Calculated properties

Calculations on RhFeSrP2 (I-4m2) with optB88-vdW yield a lowest optical phonon frequency at Γ (imaginary shown as negative) of 101.8 cm⁻¹.
Calculations on Ta6Te3S (Amm2) ([010] axis strained uniaxially by -2%) with HISS+SOC yield a calculated band-gap energy of 0.00 eV.